Simulation summary

LaScO2S (P4mm), electrons | r2SCAN+SOC | highest power factor over relaxation time (300 K) 11 ×10¹⁰ W/(m K² s) | highest power factor over relaxation time (600 K) 36 ×10¹⁰ W/(m K² s) | highest power factor over relaxation time (900 K) 58 ×10¹⁰ W/(m K² s)
rock-salt lead telluride (Fm-3m), electrons | r2SCAN+SOC (remark: The undoped crystal's own electrons and holes change the coefficient by 10 μV/K or more up to 10¹⁸ per cm³ at 300 K, up to 10¹⁹ at 600 K and up to 10¹⁹ at 900 K, and the second set's often at heavier doping and lower temperature too. Those values hang on the gap, and on giving electrons and holes the same relaxation time. r2SCAN usually makes a gap too narrow. HSE06 gives these bands a gap of 0.19 eV) | highest power factor over relaxation time (300 K) 6.3 ×10¹⁰ W/(m K² s) | highest power factor over relaxation time (600 K) 27 ×10¹⁰ W/(m K² s) | highest power factor over relaxation time (900 K) 61 ×10¹⁰ W/(m K² s)
In7GeIrO8 (F-43m), electrons | r2SCAN+SOC (remark: The undoped crystal's own electrons and holes change the coefficient by 10 μV/K or more up to 10¹⁸ per cm³ at 900 K, and the second set's often at heavier doping and lower temperature too. Those values hang on the gap, and on giving electrons and holes the same relaxation time. r2SCAN usually makes a gap too narrow. HSE06 gives these bands a gap of 1.29 eV) | highest power factor over relaxation time (300 K) 1.4 ×10¹⁰ W/(m K² s) | highest power factor over relaxation time (600 K) 3.8 ×10¹⁰ W/(m K² s) | highest power factor over relaxation time (900 K) 7.1 ×10¹⁰ W/(m K² s)
BaH2TeO2F4 (Pmn21), electrons | HSE06+SOC (remark: The electrons are so heavy that they may hop rather than move in bands, which the calculation assumes) | highest power factor over relaxation time (300 K) 15 ×10¹⁰ W/(m K² s) | highest power factor over relaxation time (600 K) 20 ×10¹⁰ W/(m K² s) | highest power factor over relaxation time (900 K) 20 ×10¹⁰ W/(m K² s)
AgBS2 (R3c), holes | HSE06+SOC | highest power factor over relaxation time (300 K) 6.4 ×10¹⁰ W/(m K² s) | highest power factor over relaxation time (600 K) 13 ×10¹⁰ W/(m K² s) | highest power factor over relaxation time (900 K) 16 ×10¹⁰ W/(m K² s)
Ga4BiAs3 (Amm2), electrons | r2SCAN+SOC (remark: The undoped crystal's own electrons and holes change the coefficient by 10 μV/K or more up to 10¹⁹ per cm³ at 300 K, up to 10¹⁹ at 600 K and up to 10²⁰ at 900 K, and the second set's often at heavier doping and lower temperature too. Those values hang on the overlap, and on giving electrons and holes the same relaxation time. r2SCAN can close a real gap. HSE06 gives these bands a gap of 0.04 eV) | highest power factor over relaxation time (300 K) 8.2 ×10¹⁰ W/(m K² s) | highest power factor over relaxation time (600 K) 27 ×10¹⁰ W/(m K² s) | highest power factor over relaxation time (900 K) 50 ×10¹⁰ W/(m K² s)
MgSn(BO3)2 (R-3), electrons | HSE06+SOC | highest power factor over relaxation time (300 K) 3.8 ×10¹⁰ W/(m K² s) | highest power factor over relaxation time (600 K) 11 ×10¹⁰ W/(m K² s) | highest power factor over relaxation time (900 K) 19 ×10¹⁰ W/(m K² s)
SmTiO3Cl (C2/m), electrons | hybrid DFT (HSE06) (remark: The electrons are so heavy that they may hop rather than move in bands, which the calculation assumes) | highest power factor over relaxation time (300 K) 8.0 ×10¹⁰ W/(m K² s) | highest power factor over relaxation time (600 K) 13 ×10¹⁰ W/(m K² s) | highest power factor over relaxation time (900 K) 16 ×10¹⁰ W/(m K² s)
CsSH (I4/m), electrons | r2SCAN+SOC | highest power factor over relaxation time (with a coefficient of at least 100 microvolt per K, 300 K) 3.9 ×10¹⁰ W/(m K² s) | highest power factor over relaxation time (with a coefficient of at least 100 microvolt per K, 600 K) 16 ×10¹⁰ W/(m K² s) | highest power factor over relaxation time (with a coefficient of at least 100 microvolt per K, 900 K) 36 ×10¹⁰ W/(m K² s)
Ca11Si4O18S (I4/mmm), holes | r2SCAN+SOC | highest power factor over relaxation time (300 K) 17 ×10¹⁰ W/(m K² s) | highest power factor over relaxation time (600 K) 19 ×10¹⁰ W/(m K² s) | highest power factor over relaxation time (900 K) 20 ×10¹⁰ W/(m K² s)
SrCuSeF (P4/nmm), electrons | r2SCAN+SOC | highest power factor over relaxation time (300 K) 2.2 ×10¹⁰ W/(m K² s) | highest power factor over relaxation time (600 K) 5.9 ×10¹⁰ W/(m K² s) | highest power factor over relaxation time (900 K) 10 ×10¹⁰ W/(m K² s)
BaMg2P2 (P-3m1), holes | HSE06+SOC | highest power factor over relaxation time (with a coefficient of at least 100 microvolt per K, 300 K) 15 ×10¹⁰ W/(m K² s)